{"formula": "Ta2W2Se6TeS", "sg": "Cm", "xc": "r2SCAN+D3(BJ)", "mean separation ⟨d⟩ between tellurium and its 3 closest neighbors [Å]": 2.743, "mean separation ⟨d⟩ between sulfur and its 3 closest neighbors [Å]": 2.418}
{"formula": "ordered GaGeTe0.5S0.5", "sg": "P2/m, monoclinic", "xc": "rVV10", "mean separation ⟨d⟩ between tellurium and its 3 closest neighbors [Å]": 2.713, "mean separation ⟨d⟩ between sulfur and its 3 closest neighbors [Å]": 2.440}
{"formula": "AlGaCdSTe2Se", "sg": "P1, triclinic", "xc": "r²SCAN", "mean separation ⟨d⟩ between tellurium and its 3 closest neighbors [Å]": 2.685}
{"formula": "ordered NbTe1.25S0.75", "sg": "Cm, monoclinic", "xc": "r2SCAN+D3(BJ)", "mean separation ⟨d⟩ between tellurium and its 3 closest neighbors [Å]": 2.802, "mean separation ⟨d⟩ between sulfur and its 3 closest neighbors [Å]": 2.468}
{"formula": "SnGe2SeTeS", "sg": "Cm", "xc": "GGA-PBEsol", "mean separation ⟨d⟩ between tellurium and its 3 closest neighbors [Å]": 2.836, "mean separation ⟨d⟩ between sulfur and its 3 closest neighbors [Å]": 2.549}
{"formula": "In2CdTe2Se2", "sg": "C2, monoclinic", "xc": "r²SCAN", "mean separation ⟨d⟩ between tellurium and its 3 closest neighbors [Å]": 2.812}
{"formula": "Pt3S4Te2", "sg": "C2/m, monoclinic", "xc": "r2SCAN+D3(BJ)", "mean separation ⟨d⟩ between tellurium and its 3 closest neighbors [Å]": 2.643}
{"formula": "ordered Sn2Te0.5S2.5", "sg": "Cm, monoclinic", "xc": "rVV10", "mean separation ⟨d⟩ between tellurium and its 3 closest neighbors [Å]": 2.945, "mean separation ⟨d⟩ between sulfur and its 3 closest neighbors [Å]": 2.734}